Simulation summary

low-density amorphous InGaZnO4 (5.53 g/cm³), O atom (bonded to 2 In and 2 Zn; 2.80 Å from the defect) at an O vacancy (charge 0; the missing O was bonded to 1 In, 1 Ga and 1 Zn; nearest metals Ga at 1.6 Å, In at 1.8 Å, Zn at 1.9 Å, Zn at 3.1 Å and Zn at 3.1 Å) by r2SCAN meta-GGA (remark: not checked against measurements; a learned potential made the glass; includes a lasting rearrangement of the glass; with the core hole its sign may differ) -> initial-state contribution to the O 1s binding energy shift from the average over O atoms in the defect-free film 0.09 eV, initial-state chemical shift of the O 1s XPS binding energy from the same atom's defect-free value 0.17 eV